Crystal; Space group; System; Theory; Result
Ga3AlP4; P-43m; Nb on Al's site, an ordered alloy; r²SCAN; "distance between Nb and its nearest neighbor P in the +1 charge state 2.44 Å; off-center displacement of Nb (charge state +1) 0.02 Å; distance between Nb and its nearest neighbor P in the 0 charge state 2.46 Å; off-center displacement of Nb (charge state 0) 0.01 Å"
zinc-blende BP; -; niobium-for-boron substitution (Nb_B); r²SCAN; "distance between Nb and its nearest neighbor P in the +2 charge state 2.25 Å; off-center displacement of Nb (charge state +2) 0.85 Å; distance between Nb and its nearest neighbor P in the +1 charge state 2.25 Å; off-center displacement of Nb (charge state +1) 0.97 Å; distance between Nb and its nearest neighbor P in the 0 charge state 2.25 Å; off-center displacement of Nb (charge state 0) 0.19 Å"